According to r2SCAN-D4//ωB97X-D3(BJ), the gas-phase dissociative electron attachment e⁻ + Te(iPr)2 → Te(iPr)⁻ + iPr (remark: not checked against measurements) has a thermochemical threshold energy at 0 K of 0.10 eV.

According to CCSD(T)//ωB97X-D3(BJ), the gas-phase dissociative ionization e⁻ + MoCl(OH) → Mo(OH)⁺ + Cl + 2 e⁻ (remark: not checked against measurements) has a thermochemical threshold energy at 0 K of 11.81 eV.

According to r2SCAN-D4//ωB97X-D3(BJ), the gas-phase dissociative ionization e⁻ + PMe2(NCO) → PMe(NCO)⁺ + CH3 + 2 e⁻ (remark: not checked against measurements) has a thermochemical threshold energy at 0 K of 10.71 eV.

At the r2SCAN-D4//ωB97X-D3(BJ) level, the gas-phase dissociative electron attachment e⁻ + Al(C5Me5)Me → AlMe + C5Me5⁻ (remark: not checked against measurements) shows a thermochemical threshold energy at 0 K of 0.87 eV.

According to B2GP-PLYP-D3(BJ)//ωB97X-D3(BJ), the gas-phase dissociative ionization e⁻ + WOS → WO + S⁺ + 2 e⁻ (remark: not checked against measurements; a ground state's spin is unsure) has a thermochemical threshold energy at 0 K of 15.21 eV.

According to PBE0-D3(BJ)//ωB97X-D3(BJ), the gas-phase dissociative electron attachment e⁻ + MoMeCl3 → MoMeCl2 + Cl⁻ (remark: not checked against measurements) has a thermochemical threshold energy at 0 K of 0.24 eV.

At the r2SCAN-D4//ωB97X-D3(BJ) level, the gas-phase dissociative ionization e⁻ + Si(NMe2) → Si + NMe2⁺ + 2 e⁻ (remark: not checked against measurements; a ground state's spin is unsure; the ion is taken intact, though it has a lower isomer) shows a thermochemical threshold energy at 0 K of 12.41 eV.

According to r2SCAN-D4//ωB97X-D3(BJ), e + Hf(O)H → O + HfH+ + 2e (dissociative ionization, gas phase) (remark: not checked against measurements) has a thermochemical threshold energy at 0 K of 14.87 eV.

At the B2GP-PLYP-D3(BJ)//ωB97X-D3(BJ) level, the OH⁺ + Al(OH)2 + 2e⁻ fragmentation channel of gas-phase Al(OH)3 under electron impact (remark: not checked against measurements) shows a thermochemical threshold energy at 0 K of 18.42 eV.

According to PBE0-D3(BJ)//ωB97X-D3(BJ), the gas-phase dissociative electron attachment e⁻ + NEt → C2H5⁻ + N (parent molecule: ethylnitrene) (remark: not checked against measurements) has a thermochemical threshold energy at 0 K of 3.64 eV.

According to ωB97M-V//ωB97X-D3(BJ), the GeH3⁺ + HfCl3 + 2e⁻ fragmentation channel of gas-phase Hf(GeH3)Cl3 under electron impact (remark: not checked against measurements) has a thermochemical threshold energy at 0 K of 10.51 eV.

According to PBE0-D3(BJ)//ωB97X-D3(BJ), the gas-phase dissociative electron attachment e⁻ + SiEtF → SiF⁻ + C2H5 (remark: not checked against measurements) has a thermochemical threshold energy at 0 K of 1.96 eV.

At the CCSD(T)//ωB97X-D3(BJ) level, the gas-phase dissociative ionization e⁻ + Mg(allyl) → Mg⁺ + allyl + 2 e⁻ (remark: not checked against measurements) shows a thermochemical threshold energy at 0 K of 8.20 eV.

At the B2GP-PLYP-D3(BJ)//ωB97X-D3(BJ) level, the gas-phase ion-pair formation e⁻ + CH2ClI → CHClI⁺ + H⁻ + e⁻ (remark: not checked against measurements) shows a thermochemical threshold energy at 0 K of 11.42 eV.

At the B2GP-PLYP-D3(BJ)//ωB97X-D3(BJ) level, the gas-phase dissociative ionization e⁻ + SiCl(NMe2)2 → Si(NMe2)2⁺ + Cl + 2 e⁻ (remark: not checked against measurements) shows a thermochemical threshold energy at 0 K of 10.27 eV.

At the ωB97M-V//ωB97X-D3(BJ) level, the gas-phase dissociative ionization e⁻ + GeMeBr3 → GeBr3⁺ + CH3 + 2 e⁻ (remark: not checked against measurements) shows a thermochemical threshold energy at 0 K of 11.30 eV.

According to ωB97M-V//ωB97X-D3(BJ), the gas-phase dissociative ionization e⁻ + TiCl3(OAc) → TiCl2(OAc)⁺ + Cl + 2 e⁻ (remark: not checked against measurements) has a thermochemical threshold energy at 0 K of 11.15 eV.

At the B2GP-PLYP-D3(BJ)//ωB97X-D3(BJ) level, the gas-phase ion-pair formation e⁻ + Se(vinyl)2 → Se(vinyl)⁻ + C2H3⁺ + e⁻ (remark: not checked against measurements) shows a thermochemical threshold energy at 0 K of 9.57 eV.

At the ωB97M-V//ωB97X-D3(BJ) level, the dissociative attachment process e + CoO2 → O⁻ + CoO in the gas phase (remark: not checked against measurements; a ground state's spin is unsure; spin-contaminated) shows a thermochemical threshold energy at 0 K of 1.85 eV.

According to PBE0-D3(BJ)//ωB97X-D3(BJ), the gas-phase dissociative ionization e⁻ + CF3OCH3 → CF3OCH2⁺ + H + 2 e⁻ (parent molecule: methyl trifluoromethyl ether) has a thermochemical threshold energy at 0 K of 12.30 eV.

According to PBE0-D3(BJ)//ωB97X-D3(BJ), the reaction PtI2(g) + e⁻ → PtI⁺(g) + I⁻(g) + e⁻ (remark: not checked against measurements) has a thermochemical threshold energy at 0 K of 8.45 eV.

According to r2SCAN-D4//ωB97X-D3(BJ), gas-phase negative ion formation via e⁻ + SiH3(NSi2H6) → SiH2(NSi2H6)⁻ + H (remark: not checked against measurements) has a thermochemical threshold energy at 0 K of 2.07 eV.

According to PBE0-D3(BJ)//ωB97X-D3(BJ), Cl⁺ fragment ion production via e⁻ + LaCl2I → LaClI + Cl⁺ + 2e⁻ in the gas phase (remark: not checked against measurements) has a thermochemical threshold energy at 0 K of 18.19 eV.

According to PBE0-D3(BJ)//ωB97X-D3(BJ), the gas-phase ion-pair formation e⁻ + GeHMe3 → GeHMe2⁺ + CH3⁻ + e⁻ (remark: not checked against measurements) has a thermochemical threshold energy at 0 K of 10.12 eV.

At the r2SCAN-D4//ωB97X-D3(BJ) level, the reaction IrO(OH)(g) + e⁻ → Ir(OH)⁺(g) + O⁻(g) + e⁻ (remark: not checked against measurements) shows a thermochemical threshold energy at 0 K of 13.33 eV.

At the ωB97M-V//ωB97X-D3(BJ) level, the gas-phase ion-pair formation e⁻ + TaCl4(OH) → TaCl3(OH)⁺ + Cl⁻ + e⁻ (remark: not checked against measurements) shows a thermochemical threshold energy at 0 K of 6.94 eV.

At the PBE0-D3(BJ)//ωB97X-D3(BJ) level, the gas-phase dissociative ionization e⁻ + ZnEtCl → ZnCl⁺ + C2H5 + 2 e⁻ (remark: not checked against measurements) shows a thermochemical threshold energy at 0 K of 11.79 eV.

At the B2GP-PLYP-D3(BJ)//ωB97X-D3(BJ) level, the gas-phase ion-pair formation e⁻ + Ni(CO)3(SMe2) → Ni(CO)3⁻ + Me2S⁺ + e⁻ (remark: not checked against measurements; spin-contaminated) shows a thermochemical threshold energy at 0 K of 8.96 eV.

According to PBE0-D3(BJ)//ωB97X-D3(BJ), the gas-phase dissociative ionization e⁻ + PO(OMe)2 → P(OMe)2⁺ + O + 2 e⁻ (remark: not checked against measurements) has a thermochemical threshold energy at 0 K of 11.90 eV.

According to ωB97M-V//ωB97X-D3(BJ), the gas-phase dissociative electron attachment e⁻ + ZnMeCl → ZnMe + Cl⁻ (remark: not checked against measurements) has a thermochemical threshold energy at 0 K of 1.12 eV.

According to CCSD(T)//ωB97X-D3(BJ), the gas-phase dissociative electron attachment e⁻ + SiHMe2Cl → SiHMe2 + Cl⁻ (remark: not checked against measurements) has a thermochemical threshold energy at 0 K of 1.40 eV.

According to PBE0-D3(BJ)//ωB97X-D3(BJ), the gas-phase dissociative ionization e⁻ + Ti(C5Me5)(OMe)2 → Ti(OMe)2⁺ + C5Me5 + 2 e⁻ (remark: not checked against measurements) has a thermochemical threshold energy at 0 K of 10.19 eV.